Calculated properties

At the DFT (r2SCAN) level, Y2Mg2Co (space group C2/c, no. 15) shows a states at the Fermi level of 0.65 per eV per atom. At the DFT (r2SCAN) level, Sc4Mg5Zr (space group P4/mmm, no. 123) shows a states at the Fermi level of 0.93 per eV per atom. According to DFT (r2SCAN), Ca2Cu2Ge3 (space group Cmcm, no. 63) has a states at the Fermi level of 0.31 per eV per atom. According to DFT (r2SCAN), MoMnCo (space group Imma) has a states at the Fermi level of 0.58 per eV per atom.